DFT (PBEsol) run on Zr2ON2 [C2/c, No. 15], (20-1) facet finished: surface energy γ = 1.5 J m⁻²
r2SCAN meta-GGA run on Ir2KP2F [I4/mmm, No. 139] finished: magnetic moment = 0.0 μB per atom
HSE06 hybrid DFT run on Sr4Bi2O (strontium bismuth oxide) [I4/mmm, No. 139] finished: computed minimum vertical gap between the valence and conduction bands = 1.72 eV
r²SCAN+U run on VFeSi2O6 [Pbcn, No. 60] finished: formation energy per atom = -2.6 eV/atom